[r2SCAN+rVV10] amorphous CaMgSi2O6, reaction Ca-O + H2 → Ca-H + H-O of one molecule with one Ca-O bond, at one 2.24 Å bond picked for a low transition state, with the attacked Ca bonded to 5 O, and the leaving O to 1 Si, 1 Mg and 1 Ca at angles of 99° and 107° to the bond, at the transition state (remark: a learned potential made the glass; other bonds change too; the attacked bond doesn't fully break): Bader atomic charge Q of the attacked calcium centre = 1.58 e, atoms-in-molecules (AIM) net charge of the leaving oxygen = -1.51 e, atoms-in-molecules (AIM) net charge of the molecule's attacking hydrogen = -0.62 e, Bader charge of the transferred hydrogen = 0.57 e